Calculated properties

SiO2-covered 4H-SiC(11-20), Si vacancy with added 2 H (charge 0; 2.1 Å into the 4H-SiC from the interface; nearest its centre are H at 0.8 Å, H at 0.9 Å and C at 1.8 Å) in a stack by PBEsol on HSE06 geometries (remark: atoms' shifts narrowly missed their lab check; one small model of the interface) -> initial-state Si 2p XPS shift produced by the defect at a single atomic site 3.0 Å from its center -0.19 eV, initial-state O 1s XPS shift produced by the defect at a single atomic site 3.1 Å from its center -0.07 eV, mean initial-state Si 2p core-electron binding energy shift (ΔCEBE) induced by the defect on 4 atoms lying 3.1 Å from its centre -0.12 eV, initial-state Si 2p XPS shift produced by the defect at a single atomic site 3.2 Å from its center -0.09 eV, initial-state O 1s XPS shift produced by the defect at a single atomic site 3.3 Å from its center -0.06 eV, mean initial-state Si 2p core-electron binding energy shift (ΔCEBE) induced by the defect on 3 atoms lying 3.3 Å from its centre -0.13 eV
HfO2/SiO2 on Si0.75Ge0.25(001) strained to Si, Si dangling bond (backed by one Ge, one O and one Si) with added O (charge -1; 0.3 Å into the amorphous SiO2 from the Si0.75Ge0.25/SiO2 interface at the channel's upper face; nearest its centre are O at 0.8 Å, Si at 0.8 Å and O at 2.0 Å) in a stack by PBEsol on HSE06 geometries (remark: atoms' shifts narrowly missed their lab check; one small model of the interface; the alloy is an ordered stand-in) -> initial-state Si 2p XPS shift produced by the defect at a single atomic site 0.8 Å from its center 0.09 eV, initial-state O 1s XPS shift produced by the defect at a single atomic site 2.0 Å from its center -0.49 eV, initial-state Si 2p XPS shift produced by the defect at a single atomic site 2.4 Å from its center -0.38 eV, initial-state O 1s XPS shift produced by the defect at a single atomic site 2.8 Å from its center -1.45 eV, initial-state Ge 2p XPS shift produced by the defect at a single atomic site 2.8 Å from its center -0.15 eV, initial-state Si 2p XPS shift produced by the defect at a single atomic site 2.9 Å from its center -0.06 eV